Computed values

baddeleyite-type HfO₂, F-S pair (Fᵢ–S_{O}) by hybrid DFT (HSE06) (remark: S_O–F_i(+6) can rearrange into a lower defect; S_O–F_i(+6) may not be converged; S_O–F_i can rearrange into a lower defect; shallow levels aren't counted) -> q_max (most positive stable charge) 6 e